| formula | symmetry | method | E<sub>form</sub> [eV atom⁻¹] |
|---|---|---|---|
| Mg1 Pb1 Zr6 | P-6m2, hexagonal | r2SCAN | -0.10 |